First-principles data

- triclinic C<sub>12</sub>H<sub>14</sub>N<sub>2</sub>OS (P-1): r²SCAN+rVV10 E(VB) − E(VB−1) 0.14 eV
- trigonal CdMgBaBr<sub>6</sub> (P-31c): r²SCAN+rVV10 absolute value of the nuclear quadrupole coupling constant of magnesium 0.270 MHz, highest nuclear quadrupole resonance frequency of magnesium 0.081 MHz, V<sub>zz</sub>(Cd) 0.29 ×10²¹ V/m², cadmium electric field gradient (EFG) asymmetry parameter 0.00, V<sub>zz</sub>(Br) -14.1 ×10²¹ V/m², bromine electric field gradient (EFG) asymmetry parameter 0.37
- monoclinic IrGaCl<sub>6</sub> (C2): r²SCAN+rVV10 m<sub>e</sub>* at 4° from [101] 1.6 m_e, conduction-band effective mass along b 4.7 m_e, m<sub>e</sub>* at 4° from [10−1] 24 m_e
- InSnCl3 (R-3): r²SCAN+rVV10 closest Sn–Cl contact distance 2.60 Å, closest In–Cl contact distance 3.07 Å
- C12H16Cl5N2Sb (P-1): r²SCAN+rVV10 closest N–H contact distance 1.03 Å, closest H–C contact distance 1.08 Å, smallest carbon–carbon separation d<sub>min</sub> 1.38 Å, closest H–Cl contact distance 2.19 Å, closest Sb–Cl contact distance 2.47 Å
- tetragonal InMgAg<sub>2</sub>Te<sub>4</sub> (I-4): r²SCAN+rVV10 Fermi-level DOS including spin-orbit effects 0.54 per eV per atom
- C13H21NO2S2 (P21): r²SCAN + spin-orbit coupling valence-band spin splitting 0.00 meV, spin-splitting energy ΔE (CB) 0.00 meV
- orthorhombic Zn<sub>9</sub>Pd<sub>2</sub>Sc<sub>3</sub> (Immm): r2SCAN bare intraband plasma frequency ħω_p 3.83 eV, lowest bare plasma energy over all polarisations 3.22 eV, first (lowest) plasmon energy 13.31 eV, Q<sub>LSP</sub> (−ε′/ε″) at 633 nm 0.65, percentage of solar radiation absorbed by an opaque slab 34 %, visible transmittance T<sub>vis</sub> at a film thickness of 10 nm 31 %